{"formula": "monoclinic K3Ca2PaSe6 (potassium calcium protactinium selenide)", "sg": "No. 12", "xc": "r2SCAN+rVV10", "formation energy per atom [eV per atom]": -1.88}
{"formula": "tetragonal intermetallic Ta6MoPd", "sg": "No. 139", "xc": "r2SCAN", "formation energy per atom [eV per atom]": -0.14}
{"formula": "trigonal Cs3KHg2F8 (cesium potassium mercury fluoride)", "sg": "No. 164", "xc": "r2SCAN shifted to the HSE06 gap", "ordinary refractive index at 589 nm": 1.53, "refractive index along the c axis at 589 nm": 1.59}
{"formula": "monoclinic Sn(SO4)2", "sg": "No. 12", "xc": "r2SCAN+rVV10", "splitting of the top two valence bands [eV]": 0.00}
{"formula": "tetragonal intermetallic Mg5PdZn2", "sg": "No. 140", "xc": "r2SCAN", "spectral reflectance R(λ) at 450 nm [%]": 79, "spectral reflectance R(λ) at 550 nm [%]": 84, "spectral reflectance R(λ) at 633 nm [%]": 86, "spectral reflectance R(λ) at 650 nm [%]": 86}
{"formula": "NaLiHgBr4", "sg": "Imma", "xc": "r2SCAN+rVV10", "magnitude of C_Q(Li) [MHz]": 0.031, "max. NQR freq. (Li) [MHz]": 0.017}
{"formula": "rhombohedral AuScS2 (gold scandium sulfide)", "sg": "No. 166", "xc": "r2SCAN", "Au 5d orbital occupancy per atom": 9.6, "centroid of the occupied Au 5d PDOS (E_VBM = 0) [eV]": -2.76, "Sc 3d orbital occupancy per atom": 1.6, "S 3p orbital occupancy per atom": 4.8, "centroid of the occupied S 3p PDOS (E_VBM = 0) [eV]": -2.97}
{"formula": "TiNbC", "sg": "R-3m", "xc": "r2SCAN", "cell volume per atom [Å^3/atom]": 13.7}
{"formula": "tetragonal Ca5In2As (calcium indium arsenide)", "sg": "No. 140", "xc": "r2SCAN", "cell volume per atom [Å^3/atom]": 30.3}
{"formula": "orthorhombic TlAgThSe3 (thallium silver thorium selenide)", "sg": "No. 63", "xc": "r2SCAN+rVV10", "E_above_hull [meV per atom]": 0.0, "cohesive energy E_c [eV per atom]": 4.53, "D_calc [g cm⁻³]": 7.78, "ΔH_f (incl. SOC) [eV per atom]": -1.171}
{"formula": "CaPdGe3", "sg": "P2/m", "xc": "r2SCAN", "electronic density of states at the Fermi level N(E_F) [per eV per atom]": 0.27}
{"formula": "orthorhombic intermetallic YMn6In6", "sg": "No. 44", "xc": "r2SCAN", "shortest Mn–Mn bond length [Å]": 2.72, "minimum Mn–In interatomic distance [Å]": 2.82, "minimum Y–In interatomic distance [Å]": 3.19}